Calculated properties

BEEF-vdW run on MoW2Se2Te4 in P3m1, #156, neutral vacant W site (next to 6 Se), 36-atom cell (remark: doubtful: the moment doesn't fit the electron count, so bands are partly filled on this k-mesh) finished: net spin moment of the cell = 1.462 μB, largest spin moment on one atom = 0.290 μB
DFT-HSE06 run on TaPd6Te in P4/mmm, Fe substituting for Pd (next to 8 Pd and 4 Ta), 1 in 24 finished: net spin moment of the cell = 3.67 μB, largest spin moment on one atom = 3.478 μB